According to DFT-PBEsol, ordered In0.5AlGa0.5O3 in Cm (remark: doubtful: it includes the strain energy of another functional's geometry) has an excess enthalpy over a mechanical mixture of Cm InGa3O6 and Cm InAl3O6 of 5.932 meV per atom.